Simulation summary

Within HSE06, as a correction to r2SCAN+rVV10, the (102) surface of ZrTiFeNiSb2 (I212121) (against: water) is found to have an ionisation energy by HSE06 of 4.41 eV and an electron affinity by HSE06 of 3.42 eV.

Within r2SCAN+rVV10, HgOS (P1, No. 1) is found to have a bulk modulus of 29 GPa.

Ba4La2Ti3Nb2O18 (R-3m) was studied in HSE06, where its formation energy equals -3.21 eV per atom.

Within r2SCAN, Mg2TiO3 (20-23) (P-6m2, No. 187) (remark: may be polar) is found to have a surface energy of 1.76 J/m².

Mg4In4SiTe12 (I-4, No. 82) was studied in HSE06, where its calculated least direct gap equals 1.62 eV.

Ta7IrGa2 (P2/m, No. 10) was studied in r2SCAN, where its density equals 15.77 g/cm³, its energy above competing phases equals 55 meV/atom, its cohesive energy equals 7.20 eV/atom and its states at Fermi level equals 0.75 per eV per atom.

hafnium germanate (C2, No. 5) was studied in HSE06, where its calculated band gap equals 4.88 eV.

Within r2SCAN, Aurivillius-phase PbBi2Ta2O9 (Cmc2_1, No. 36) is found to have a shear modulus of 59 GPa and a Young's modulus of 142 GPa.

Within r2SCAN, Ni3Rh2CdGa4Pb (P4/nmm) is found to have a shear modulus of 45 GPa and a Young's modulus of 121 GPa.

Within r2SCAN, LiSrBiMoO6 (P2_1/m, No. 11) is found to have a bulk modulus of 34 GPa.

Within r2SCAN, Zr3SiB4 (P-6m2, No. 187) is found to have a shear modulus of 158 GPa and a Young's modulus of 374 GPa.

Within r2SCAN, Pd3SiTe5 (P31m, No. 157) is found to have a shear modulus of 10 GPa and a Young's modulus of 27 GPa.